DFT results

r²SCAN+rVV10 gives TlMgSbS3 in P21/m a ΔH_f of -0.75 eV/atom.

r²SCAN+rVV10 predicts that Ba4N2HI in R-3m has a ΔH_f of -1.01 eV/atom.

r²SCAN+U gives Sc2CrSbO8 in Cmmm, No. 65 a ΔH_f of -2.58 eV/atom.

r²SCAN+rVV10 gives C6H13O3P in P2_1/m, No. 11 a ΔH_f of -0.55 eV/atom.

r2SCAN predicts that Pd3AgAu3 in P63/m has a ΔH_f of -0.08 eV/atom.

r2SCAN predicts that Nb2Ni3Al in P6_3/mmc, No. 194 has a ΔH_f of -0.37 eV/atom.

r2SCAN gives TiVGaC in P-6m2, No. 187 a ΔH_f of -0.71 eV/atom.

r2SCAN predicts that Tl2Se3O7 in P-1, No. 2 has a ΔH_f of -0.83 eV/atom.

r2SCAN gives CaNi4P2 in R-3m, No. 166 a ΔH_f of -0.66 eV/atom.

r2SCAN gives Ba20PtRu11O48 in Pm, No. 6 a ΔH_f of -2.21 eV/atom.

r2SCAN gives LaIn(AsO4)2 in I-4, No. 82 a ΔH_f of -2.04 eV/atom.

r2SCAN predicts that BaRuGe2 in P21/m has a ΔH_f of -0.46 eV/atom.

r2SCAN predicts that La4NiAu3 in Pmm2 has a ΔH_f of -0.72 eV/atom.

r²SCAN+rVV10 predicts that HgAs2S4 in C2/m, No. 12 has a ΔH_f of -0.13 eV/atom.

r2SCAN gives Sc4P3Se in Cmmm, No. 65 a ΔH_f of -1.79 eV/atom.

r²SCAN+U+rVV10 gives Ag3WCl8 in C222, No. 21 a ΔH_f of -0.73 eV/atom.

r2SCAN gives Hf3Cu2Ge3 in Cmcm, No. 63 a ΔH_f of -0.56 eV/atom.

r2SCAN predicts that BaH6F8 in P-62c, No. 190 has a ΔH_f of -2.22 eV/atom.

r²SCAN+rVV10 gives TlCuPaTe4 in P2_1/m, No. 11 a ΔH_f of -0.61 eV/atom.

r2SCAN predicts that Ag3Au3Al2 in Pmmm has a ΔH_f of -0.16 eV/atom.

r2SCAN gives La2Rh4CuP3 in P-4m2 a ΔH_f of -1.08 eV/atom.

r²SCAN+U gives CsInPu2Cl8 in P2/m, No. 10 a ΔH_f of -2.13 eV/atom.

r2SCAN gives VIrGa in Cmcm, No. 63 a ΔH_f of -0.51 eV/atom.

r²SCAN+U gives KSr2PuBr8 in P2/m a ΔH_f of -2.18 eV/atom.